Simulation summary

crystal, space group, functional, result
CaPdSi₂, Cmcm, r2SCAN meta-GGA, shear modulus G 41.3 GPa; modulus of elasticity 108 GPa; transverse contraction ratio 0.31; mass density 4.54 g/cc; bulk modulus 93.3 GPa; universal anisotropic index 0.42
CaCo₂Zn₉, I4₁/amd, r2SCAN meta-GGA, electric field gradient (EFG) V_zz at calcium nuclei 0.29 ×10²¹ V/m²; quadrupole asymmetry parameter for calcium 0.00; magnitude of C_Q(Ca) 0.282 MHz; highest nuclear quadrupole resonance frequency of calcium 0.061 MHz; electric field gradient (EFG) V_zz at cobalt nuclei 6.45 ×10²¹ V/m²; quadrupole asymmetry parameter for cobalt 0.96
Ni₃AuSn₆, R-3m, r2SCAN meta-GGA, ΔH_f -0.16 eV/atom
BaGa₂Sb₂, R-3m, r²SCAN+rVV10, average net Bader charge per Ba atom 1.25 e; average net Bader charge per Ga atom 0.28 e; average net Bader charge per Sb atom -0.91 e